Calculations on an F atom (bonded to Mo) of intact adsorbed MoF6 on hydroxylated α-Al2O3(0001) termination with 15.3 μ-OH/nm² (coverage 0.73 per nm²) with r²SCAN on r²SCAN+rVV10 geometries (remark: a bond of the surface opens) yield a ground-state q_Bader(F) of -0.54 e.